{"compound": "AlAsO4", "space_group": "I41md, tetragonal", "method": "r²SCAN", "bulk modulus [GPa]": 233, "measured": "AlAsO4 (trigonal, P3121): bulk modulus = 36 GPa"}
{"compound": "C12H14BN", "space_group": "P1, triclinic", "method": "r²SCAN+D4", "bulk modulus [GPa]": 9}
{"compound": "Cd5P2I4", "space_group": "P31m", "method": "r²SCAN+rVV10", "bulk modulus [GPa]": 24}
{"compound": "Pb7Bi4Te11Se2", "space_group": "P-1, triclinic", "method": "r²SCAN", "bulk modulus [GPa]": 28}
{"compound": "SnSbSe3", "space_group": "P21/m, monoclinic", "method": "r²SCAN+rVV10", "bulk modulus [GPa]": 37}
{"compound": "NaLi2Ba3Ag2Po2Te6", "space_group": "Cmm2, orthorhombic", "method": "r²SCAN+rVV10", "bulk modulus [GPa]": 35}
{"compound": "GaGeO2N", "space_group": "C2/m, monoclinic", "method": "r²SCAN", "bulk modulus [GPa]": 199}
{"compound": "Li18ZnNi3Mn4(CO3)8F18", "space_group": "P-1", "method": "r²SCAN", "bulk modulus [GPa]": 95}